{"formula": "Ag3Au3In", "sg": "Imm2", "case": "(112) surface", "xc": "r2SCAN", "surface energy [J/m²]": 0.79}
{"formula": "BaSr2PN", "sg": "P63/mmc", "case": "(10-10) facet", "xc": "r2SCAN", "surface energy [J/m²]": 0.60}